Calculated properties

r²SCAN+U run on caesium metagermanate (Cs₂GeO₃) (space group No. 63) finished: net magnetic moment μ = 0.00 Bohr magnetons per atom
PBE run on Ta-Ir-Cu compound Ta₂Ir₅Cu (space group No. 123) finished: net magnetic moment μ = 0.00 Bohr magnetons per atom
r2SCAN run on titanium beryllium carbide Ti₃BeC (space group No. 221) finished: net magnetic moment μ = 0.00 Bohr magnetons per atom
r²SCAN+rVV10 run on potassium yttrium telluride KYTe₂ (space group No. 194) finished: net magnetic moment μ = 0.00 Bohr magnetons per atom
r2SCAN run on Ti-Ta-Co compound TiTaCo₆ (space group No. 38) finished: net magnetic moment μ = 0.00 Bohr magnetons per atom
r2SCAN run on uranium tantalum carbide U₂TaC₃ (space group No. 194) finished: net magnetic moment μ = 0.46 Bohr magnetons per atom
HSE06 run on NaCa2P (space group R-3m) finished: net magnetic moment μ = 0.00 Bohr magnetons per atom
PBE run on La-Pt-In compound La₃Pt₄In₄ (space group No. 71) finished: net magnetic moment μ = 0.00 Bohr magnetons per atom